## W2TiSiC4 (space group No. 156)
r²SCAN results
average DOS within approximately ±0.2 eV of the Fermi level: 0.464 states/eV per atom
Hill shear modulus: 67.98 GPa
Hill Young's modulus E_H: 184.8 GPa
elastic tensor component C11: 312.9 GPa
elastic tensor component C12: 169.3 GPa
elastic tensor component C13: 163.6 GPa

## MgCdZn4O6 (space group No. 156)
r²SCAN results
hole effective mass m_h* harmonically averaged over directions: 0.823 m_e

## TiNbInC (space group P-3m1)
r²SCAN results
formation enthalpy: -0.70 eV/atom

## Mn2Al3Ga3 (space group No. 21), (001) in-plane biaxial strain of +2.4%
PBEsol+DMFT results
largest persistent d-electron local moment in the paramagnet: 1.983 μB
max. d-shell μ_inst: 2.600 μB